{"compound": "Co at the Σ11 (332)[1-10] symmetric tilt grain boundary of fcc Cu", "system": "one solute per 1.20 nm² of boundary area", "method": "r2SCAN", "remark": "only its sign was checked against measurements", "Rice-Wang change in cleavage work per impurity atom (negative when embrittling), impurity at its minimum-energy site on either cleaved surface [eV]": 0.00, "ΔW_sep per unit area with the solute on its preferred fracture surface, at the most stable site [J m⁻²]": 0.00}
{"compound": "magnesium solute at the Σ3[1-10](112) symmetrical tilt grain boundary in body-centered cubic molybdenum", "system": "one solute per 0.73 nm² of boundary area", "method": "r2SCAN", "remark": "only its sign was checked against measurements", "free-surface minus interface segregation energy per solute atom (Rice-Wang, negative = embrittling), with the solute at its as-cleaved surface site [eV]": -1.41, "change in work of separation per area, solute retained at the site exposed by cleavage [J m⁻²]": -0.31}